When neutral interstitial Tl (Tlᵢ) in F₁₂GeSnTl₄ (space group P3̄m1, trigonal) (relative to the pure elements, supercell of 36 atoms) is calculated with DFT-LDA, the ΔEf is 2.2 eV.

We ran DFT-LDA on CdGa4As4S (space group R3m) (remark: doubtful: it includes the strain energy of another functional's geometry) and found that its ΔEf is -0.4 eV per atom.

We ran DFT (PBE) on a neutral Ga vacancy defect (Vac(Ga)) (site 2 of 3) in AlGa₆InN₈ (space group P4̄2m, tetragonal) (32-site supercell) and found that its average displacement of first-nearest-neighbor atoms away from the defect site is 0.275 Å and its maximum host-atom displacement is 0.323 Å.

We ran PBE0@PBE on a (112̄0)-oriented surface of C₂HfSi (space group R3m, rhombohedral) (6.6 Å thick layer) and found that its E_vac − E_CBM is 2.3 eV.